{"formula": "monoclinic intermetallic Au7In2Ga2", "sg": "C2/m, no. 12", "xc": "BEEF-vdW", "remark": "doubtful: it relaxed to a cell whose proportions differ from the given one's by over 8%", "calculated band gap E_g [eV]": 0.0}
{"formula": "orthorhombic V3B3C", "sg": "Cmcm, no. 63", "xc": "DFT-HSE06", "calculated band gap E_g [eV]": 0.0}